| Crystal | System | Theory | Remark | Result |
|---|---|---|---|---|
| O interstitial in amorphous In-Ga-Zn-O (In:Ga:Zn = 4:2:3) | at a site where it rests at charge 0 as a peroxide ion, with O bonded to In at 2.12 Å, In at 2.20 Å, In at 2.55 Å, and O bonded to Zn at 1.94 Å, In at 2.18 Å, Ga at 2.23 Å | r²SCAN | a learned potential made the glass; not checked against measurements, and a related check on crystals missed; a single hole may be bound too weakly; one site in one model; includes a lasting rearrangement of the glass | defect correlation energy U_eff -0.42 eV |
| +2 charged peroxide defect (self-trapped holes) in amorphous InGaZnO4 | on atoms within a few Å of an O site at the top of the valence band, originally bonded to Ga at 1.79 Å, Zn at 1.90 Å, Zn at 2.05 Å | DD-PBE0 | a learned potential made the glass; not checked against measurements, and a related check on crystals missed; a single hole may be bound too weakly; one site in one model | defect correlation energy U_eff -0.29 eV |
| C occupying one Si site near the interface between (1-100)-oriented 4H-SiC and its SiO2 overlayer | 2.0 Å into the 4H-SiC from interface 1, at a site bonded to 4 C | r²SCAN | one site in one model; the same calculation in HSE06 missed its lab check | defect effective U parameter centered on charge state 0 2.25 eV; defect effective U parameter centered on charge state -1 0.64 eV |
| O vacancy near the amorphous Al2O3/β-Ga2O3(-201) interface | 0.7 Å into the amorphous Al2O3 from interface 2, at a site bonded to 2 Al + 2 Ga | r²SCAN | one site in one model; a lower structure may be missing; the same calculation in HSE06 missed its lab check | defect effective U parameter centered on charge state +1 -0.09 eV |
| interstitial oxygen in amorphous indium gallium oxide (In:Ga = 3:1) | at a site where it rests at charge 0 as a peroxide ion, with O bonded to In at 2.09 Å, In at 2.23 Å, and O bonded to In at 2.20 Å, In at 2.22 Å | HSE | a learned potential made the glass; not checked against measurements, and a related check on crystals missed; a single hole may be bound too weakly; one site in one model | defect correlation energy U_eff -0.82 eV |
| O interstitial in amorphous In-Ga-Zn-O (In:Ga:Zn = 1:4:1) | at a site where it rests at charge 0 as a peroxide ion, with O bonded to Ga at 1.84 Å, Zn at 2.04 Å, and O bonded to In at 2.22 Å, Ga at 2.28 Å | DD-PBE0 | a learned potential made the glass; not checked against measurements, and a related check on crystals missed; a single hole may be bound too weakly; one site in one model; includes a lasting rearrangement of the glass; a lower form of another sort isn't counted | defect correlation energy U_eff -1.24 eV |
| oxygen vacancy near the a-Al2O3/a-InGaZnO4 interface | 1.6 Å into the amorphous InGaZnO4 from interface 2, at a site bonded to 2 In + 2 Zn | HSE | one site in one model; includes a wider rearrangement of the stack; not converged with the cell's size; a lower structure may be missing; this method missed its lab check | defect effective U parameter centered on charge state +1 -1.06 eV |
| N on O's site in amorphous In-Ga-Zn oxide (In:Ga:Zn = 2:2:1) | at an O site originally bonded to In at 2.04 Å, In at 2.06 Å, In at 2.07 Å | DD-PBE0 | a learned potential made the glass; not checked against measurements, and a related check on crystals missed; a single hole may be bound too weakly; one site in one model | defect correlation energy U_eff -0.05 eV |
| N on O's site in amorphous In-Ga-Zn oxide (In:Ga:Zn = 4:1:1) | at an O site originally bonded to In at 2.07 Å, In at 2.10 Å, In at 2.23 Å | r²SCAN | a learned potential made the glass; not checked against measurements, and a related check on crystals missed; a single hole may be bound too weakly; one site in one model | defect correlation energy U_eff -0.18 eV |
| O-vacancy defect near the interface between SiO2 and GaN(1-100) | 1.4 Å into the amorphous SiO2 from interface 2, at a site bonded to 2 Si | r²SCAN | one site in one model; the same calculation in HSE06 missed its lab check | defect effective U parameter centered on charge state +1 -0.53 eV |
| +2 charge state of a peroxide created by self-trapping of holes in a-In-Zn-O (In-to-Zn ratio of 1 to 1) | on atoms within a few Å of an O site at the top of the valence band, originally bonded to Zn at 1.90 Å, Zn at 1.92 Å, In at 2.13 Å | HSE06 (relaxed in HSE06) | a learned potential made the glass; not checked against measurements, and a related check on crystals missed; one site in one model; includes a lasting rearrangement of the glass | defect correlation energy U_eff -0.67 eV |
| oxygen interstitial near the heterointerface of an amorphous Al2O3 film on amorphous InGaZn4O7 | 1.4 Å into the amorphous Al2O3 from interface 2, bonded to 2 Al + 1 In at charge +1, bonded to 2 Al + 1 In at charge -2 | TASK | one site in one model; the defect moves or rebonds away from this site; its depth differs with its charge; the same calculation in HSE06 missed its lab check | defect effective U parameter centered on charge state 0 0.88 eV; defect effective U parameter centered on charge state -1 -0.45 eV |
| Ga vacancy near the interface of Al2O3 on GaN(0001) | 0.8 Å into the GaN from interface 1, the Ga face, (0001), of GaN against Al2O3, at a site bonded to 3 N + 1 O | r²SCAN | one site in one model; the defect moves or rebonds away from this site; includes a wider rearrangement of the stack; not converged with the cell's size; a broken-symmetry spin state; the same calculation in HSE06 missed its lab check | defect effective U parameter centered on charge state +1 -0.39 eV; defect effective U parameter centered on charge state 0 -0.50 eV |
| N_O defect in a-In-Ga-Zn-O with a cation ratio of In:Ga:Zn = 1:1:4 | at an O site originally bonded to Ga at 1.82 Å, Zn at 1.90 Å, Zn at 1.94 Å | HSE06 (relaxed in HSE06) | a learned potential made the glass; not checked against measurements, and a related check on crystals missed; one site in one model | defect correlation energy U_eff 0.35 eV |
| oxygen vacancy near the a-ZrO2/a-SiO2 interface | 5.6 Å into the amorphous ZrO2 from interface 1, at a site bonded to 3 Zr | HSE | one site in one model; a lower structure may be missing; this method missed its lab check | defect effective U parameter centered on charge state +1 0.43 eV |
| an O vacancy near the interface of amorphous Al2O3 on amorphous InGa3Zn2O8 | 0.7 Å into the amorphous Al2O3 from interface 1, at a site bonded to 3 Al | HISS | one site in one model; a lower structure may be missing; the same calculation in HSE06 missed its lab check | defect effective U parameter centered on charge state +1 -1.27 eV |
| silicon monovacancy near the interface of Si3N4 with the (001) face of silicon | 3.8 Å into the Si from interface 2, at a site bonded to 4 Si | HSE | one site in one model; includes a wider rearrangement of the stack; this method missed its lab check | defect effective U parameter centered on charge state -1 0.59 eV |
| O interstitial in amorphous In-Ga-Zn-O (In:Ga:Zn = 3:1:2) | at a site where it rests at charge 0 as a peroxide ion, with O bonded to In at 2.12 Å, In at 2.20 Å, and O bonded to Zn at 2.03 Å, In at 2.19 Å, In at 2.27 Å | DD-PBE0 | a learned potential made the glass; not checked against measurements, and a related check on crystals missed; a single hole may be bound too weakly; one site in one model | defect correlation energy U_eff -0.17 eV |
| an N vacancy near the interface of Si3N4 on the polar faces of Al0.25Ga0.75N | 1.2 Å into the amorphous Si3N4 from interface 1, the metal face, (0001), of Al0.25Ga0.75N against Si3N4, at a site bonded to 1 Ga + 2 Si | r²SCAN | one site in one model; the same calculation in HSE06 missed its lab check | defect effective U parameter centered on charge state +2 -0.53 eV; defect effective U parameter centered on charge state +1 2.19 eV; defect effective U parameter centered on charge state 0 0.22 eV |
| N on O's site in amorphous In-Ga-Zn oxide (In:Ga:Zn = 2:1:1) | at an O site originally bonded to In at 2.10 Å, In at 2.17 Å, In at 2.19 Å, In at 2.38 Å | DD-PBE0 | a learned potential made the glass; not checked against measurements, and a related check on crystals missed; a single hole may be bound too weakly; one site in one model; includes a lasting rearrangement of the glass | defect correlation energy U_eff -0.09 eV |
| interstitial H near the interface of HfO2/SiO2 on Si(110) | 2.7 Å into the amorphous SiO2 from interface 3, the second interface of SiO2 with HfO2, bonded to 1 O at charge +1, bonded to 1 Hf at charge -1 | HSE | one site in one model; its depth differs with its charge; this method missed its lab check | defect effective U parameter centered on charge state 0 -2.17 eV |
| oxygen vacancy near the a-SiO2/a-InGaZnO4 interface | 1.2 Å into the amorphous InGaZnO4 from interface 2, at a site bonded to 3 In | TASK | one site in one model; includes a wider rearrangement of the stack; not converged with the cell's size; a lower structure may be missing; the same calculation in HSE06 missed its lab check | defect effective U parameter centered on charge state +1 -0.01 eV |
| one N atom replacing one O atom in amorphous In-Ga oxide (In:Ga atomic ratio 1:5) | at an O site originally bonded to Ga at 1.80 Å, Ga at 1.85 Å, Ga at 1.95 Å | HSE | a learned potential made the glass; not checked against measurements, and a related check on crystals missed; a single hole may be bound too weakly; one site in one model | defect correlation energy U_eff 1.09 eV |
| oxygen interstitial near the heterointerface of an amorphous HfO2 film on amorphous InGaZnO4 | 1.8 Å into the amorphous HfO2 from interface 1, bonded to 3 Hf at charge +2, bonded to 1 Ga + 2 Hf + 1 In at charge -2 | TASK | one site in one model; the defect moves or rebonds away from this site; the same calculation in HSE06 missed its lab check | defect effective U parameter centered on charge state 0 2.10 eV |